Simulation summary

HSE gives Cu2HgGeSe2Te2 [Fmm2] ((010) biaxial strain, ε = -1.6%) (remark: doubtful) a calculated min. direct gap of 0.365 eV.